formula & case & functional & remark & Ga 1s XPS binding energy shift (initial-state approximation) referenced to the mean of all Ga sites in the defect-free film [eV] & initial-state Ga 1s core-level binding energy shift relative to the same atom in the defect-free structure [eV] \\
\hline
amorphous In-Ga oxide (In:Ga = 1:1) & Ga atom (bonded to 4 O; 3.72 Å from the defect) at an O vacancy holding one H (charge +1; as H on metal; the missing O was bonded to 3 In and 1 Ga; nearest metals Ga at 1.8 Å, In at 2.3 Å, In at 2.4 Å, Ga at 3.2 Å and In at 3.3 Å) & DFT-r2SCAN & not checked against measurements; a learned potential made the glass; without the cell's charged background, about 0.2 eV higher per unit of positive charge; with the core hole its sign may differ & -0.33 & -0.09 \\
amorphous-phase InGaZnO$_{4}$ & Ga atom (neighbours O at 1.81, 1.84 and 1.88 Å; H at 1.59 Å; nearest metal Ga at 2.81 Å; 1.59 Å from the defect) at interstitial H (charge -1; as H on metal; nearest metals Ga at 1.6 Å, Ga at 2.1 Å, Zn at 3.3 Å, In at 3.3 Å and Ga at 3.3 Å) & DFT-r2SCAN & not checked against measurements; a learned potential made the glass; usually not the lowest form at this charge; without the cell's charged background, about 0.2 eV higher per unit of positive charge; with the core hole its sign may differ & -0.28 & -0.10 \\
amorphous indium gallium zinc oxide with an atomic ratio of In:Ga:Zn = 1:2:1 & Ga atom (bonded to 5 O; to 4 O without the defect; 2.55 Å from the defect) at an O vacancy holding two H (charge +2; as one H on metal and a hydroxyl; the missing O was bonded to 1 In, 2 Ga and 1 Zn; nearest metals Ga at 1.7 Å, Ga at 2.2 Å, In at 2.4 Å, Zn at 2.5 Å and Zn at 3.6 Å) & DFT-r2SCAN & not checked against measurements; a learned potential made the glass; without the cell's charged background, about 0.2 eV higher per unit of positive charge; with the core hole its sign may differ & -0.03 & 0.28 \\
amorphous-phase Ga$_{2}$O$_{3}$ & Ga atom (bonded to 5 O; 3.45 Å from the defect) at an O vacancy holding two H (charge +2; as one H on metal and a hydroxyl; the missing O was bonded to 3 Ga; nearest metals Ga at 1.8 Å, Ga at 1.9 Å, Ga at 2.4 Å, Ga at 3.1 Å and Ga at 3.5 Å) & DFT-r2SCAN & not checked against measurements; a learned potential made the glass; without the cell's charged background, about 0.2 eV higher per unit of positive charge; with the core hole its sign may differ & 0.04 & 0.16 \\
amorphous In-Ga oxide (In:Ga = 1:5) & Ga atom (bonded to 4 O; 3.42 Å from the defect) at interstitial H (charge -1; as H on metal; nearest metals Ga at 1.5 Å, Ga at 2.8 Å, Ga at 3.1 Å, Ga at 3.3 Å and In at 3.4 Å) & DFT-r2SCAN & not checked against measurements; a learned potential made the glass; usually not the lowest form at this charge; without the cell's charged background, about 0.2 eV higher per unit of positive charge; with the core hole its sign may differ & -0.29 & -0.09 \\
amorphous indium gallium zinc oxide with an atomic ratio of In:Ga:Zn = 1:3:2 & Ga atom (bonded to 4 O; 2.43 Å from the defect) at an O vacancy holding one H (charge -1; as H on metal; the missing O was bonded to 3 Ga; nearest metals Ga at 1.4 Å, In at 2.1 Å, Zn at 2.4 Å, Ga at 3.3 Å and Ga at 3.4 Å) & DFT-r2SCAN & not checked against measurements; a learned potential made the glass; metals trap two of the electrons, and in HSE06 such forms are almost never as stable as charge +1; without the cell's charged background, about 0.2 eV higher per unit of positive charge; with the core hole its sign may differ & -0.01 & -0.15 \\
amorphous In-Ga oxide (In:Ga = 1:2) & Ga atom (bonded to 4 O; 3.80 Å from the defect) at an O vacancy (charge +2; the missing O was bonded to 1 In and 2 Ga; nearest metals Ga at 1.8 Å, Ga at 2.2 Å, In at 2.7 Å, Ga at 3.5 Å and Ga at 3.5 Å) & DFT-r2SCAN & not checked against measurements; a learned potential made the glass; includes a lasting rearrangement of the glass; without the cell's charged background, about 0.2 eV higher per unit of positive charge; with the core hole its sign may differ & 0.01 & -0.14 \\
amorphous oxide of Ga and Zn in the atomic ratio 5:1 & Ga atom (bonded to 5 O; 3.21 Å from the defect) at an O vacancy (charge 0; the missing O was bonded to 3 Ga; nearest metals Ga at 1.4 Å, Ga at 1.5 Å, Ga at 2.1 Å, Ga at 3.2 Å and Ga at 3.3 Å) & DFT-r2SCAN & not checked against measurements; a learned potential made the glass; with the core hole its sign may differ & -0.57 & -0.59 \\
amorphous indium gallium zinc oxide with an atomic ratio of In:Ga:Zn = 2:1:1 & Ga atom (bonded to 4 O; 2.33 Å from the defect) at interstitial H (charge -1; as a hydroxyl; nearest metals Ga at 2.3 Å, Zn at 2.5 Å, In at 2.7 Å, In at 2.8 Å and Zn at 2.8 Å) & DFT-r2SCAN & not checked against measurements; a learned potential made the glass; it may ionize in a larger cell; metals trap two of the electrons, and in HSE06 such forms are almost never as stable as charge +1; includes a lasting rearrangement of the glass; without the cell's charged background, about 0.2 eV higher per unit of positive charge; with the core hole its sign may differ & 0.04 & 0.68 \\